Computed values

r²SCAN ΔSCF on r²SCAN+rVV10 geometries gives a surface Zn atom (bonded to 5 O; 1.1 Å below the adsorbate-free surface's top heavy atom) beside intact adsorbed N2H4 on hydroxylated (0001) surface of wurtzite ZnO with 5.6 bridging OH groups per nm² (coverage 0.92 per nm²) (remark: the slab has an unscreened polarization field; the slab's own field lowers the top's lines by roughly 0.2 eV against the substrate's; a bond of the surface opens) a XPS chemical shift of Zn 2p3/2 from the substrate component of 0.14 eV and a Zn 2p3/2 BE shift from the substrate line (initial-state part only) of -0.23 eV.